DFT results

When MgHf₃N (Cmcm, no. 63) is calculated with r²SCAN, quasi-harmonic to first order, the αV/3 at 300 K (r2SCAN) is 8.0 ppm/°C, the r²SCAN mean coefficient of linear thermal expansion (CLTE) between 300 and 1000 K is 8.7 ppm/°C, the r2SCAN Grüneisen parameter γ at 300 K is 1.34 and the constant-volume thermal pressure coefficient at 300 K from the r2SCAN functional is 2.80 MPa/K.

We ran HSE06+D3 on HfGeS₃ (Pnma, no. 62) and found that its atomic volume is 22 Å3/atom.

We ran the study of adsorption in HSE06+D4 (starting from r²SCAN's structures) on the (001) surface plane of Hf₂GeAs₃ (P4̄m2, no. 115) and found that its H adsorption energy (HSE06+D4) is -0.52 eV and its ΔE_H* − ΔE_N* at the HSE06-D4 level is -1.03 eV.

We ran r2SCAN on BiCo₂O₆ (P4₂/mnm, no. 136) and found that its density is 7.49 g cm⁻³, its formation energy with respect to competing phases is 120 meV atom⁻¹, its cohesive energy (E_coh) is 4.19 eV atom⁻¹ and its DOS at EF is 0.17 per eV per atom.

We ran r2SCAN on Ti4MoGe3 (I4/mcm) and found that its total magnetic moment per atom is 0.0 μ_B/atom.

When Hg₇Cd₂₄GeSe₃₂ (P4̄3m, no. 215) (NSP calculation) is calculated with r²SCAN+rVV10, the ΔEf is -0.6 eV atom⁻¹.

When CdSiP₂ (I4̄2d, no. 122) is calculated with HSE06 with spin-orbit coupling where it matters, at 300 K, the hole density-of-states effective mass (HSE06) is 0.44 mₑ.

When K₄MgCl₆ (R3̄c, no. 167) is calculated with r²SCAN+rVV10, the total magnetic moment per atom is 0.0 μ_B/atom.

We ran r2SCAN on an oxygen interstitial in Zr₄CN₃ (R3̄m, no. 166) and found that its interstitial oxygen binding energy is 1.14 eV, its ΔV_rel(O_i) is 11.4 Å^3 and its O-induced change in net cell magnetic moment (one atom added) is 0.00 μ_B.

When the (011) surface of Ca12Ag5In (Immm) is calculated with r2SCAN, the surface energy γ is 0.7 J/m2.

We ran r²SCAN+rVV10 on the (201) surface plane of La₅RuSn₂ (Pbam, no. 55) and found that its surface energy γ is 0.9 J/m2.

We ran r²SCAN+rVV10 on Cu2In2Se3S (C2) and found that its bulk modulus is 67 GPa.

We ran r²SCAN+rVV10, against HSE06's band edges on a fluorine interstitial in TiS₂ (R3̄m, no. 166) and found that its defect donor level below the conduction band edge is 0.24 eV, its acceptor ionization energy is 0.41 eV and its energy separation between the deepest defect level and the nearest band edge is 0.24 eV.

We ran G₀W₀@r²SCAN on Lu₂MgS₄ (Pnma, no. 62) (start: r²SCAN) and found that its lowest direct QP gap from one-shot GW starting from r2SCAN is 3.50 eV and its direct QP gap minus fundamental QP gap (G_0W_0 from r2SCAN) is 0.07 eV.

When Ca5ZnO6 (C2/m) is calculated with HSE06, the computed band gap is 5.2 eV.

When ZrIrSi (Pnma) (elements: metals) is calculated with LDA, the minimum swap energy ΔE_swap over pairs of unlike atoms is 2.63 eV.